Calculated properties

KNi2TeSe (Cmcm)
functional: r²SCAN
remark: doubtful: the cell and its end members may not have kept one structure
alloy formation enthalpy from the I4/mmm parent compounds KNi2Te2 and KNi2Se2: -0.189 meV per atom